DFT results

Si2GeSn in Cm, -1.5% uniaxial strain along [010], other dimensions held
functional: WC
computed bandgap: 0.00 eV

BeAuVO<sub>4</sub> in I-4, no. 82, constrained to the BeAgVO<sub>4</sub> lattice
functional: DFT-r2SCAN
average distance from each atom to its closest neighbor: 1.743 Å
average nearest-neighbor distance at the 4-coordinate Au site: 2.350 Å